First-principles data

We ran HSE06 on an O vacancy with added H near the interface of Al2O3 on Ga-terminated GaAs(001) (0.1 Å into the amorphous Al2O3 from interface 1, the upper cation-terminated (001) face of GaAs against Al2O3) (remark: one site in one model; includes a wider rearrangement of the stack; its depth differs with its charge; this method missed its lab check) and found that its transition level above valence band of GaAs (+3/+1) is 1.05 eV.
We ran TASK on interstitial hydrogen close to the interface between pseudomorphic Al0.25Ga0.75As and GaAs(001) (5.7 Å from interface 1 toward the GaAs bulk, bonded to 1 As and 1 Ga when q = +1, to 1 Ga when q = -1) (remark: one site in one model; its depth differs with its charge; the same calculation in HSE06 missed its lab check) and found that its transition level above valence band of GaAs (+1/-1) is 0.78 eV.
We ran HISS on a gallium vacancy near the interface of HfO2 with the (110) surface of GaAs (3.3 Å from interface 2 on the GaAs side, lower GaAs (110) abutting HfO2, 4×As coordination) (remark: one site in one model; the same calculation in HSE06 missed its lab check) and found that its transition level above valence band of GaAs (-2/-3) is 0.86 eV.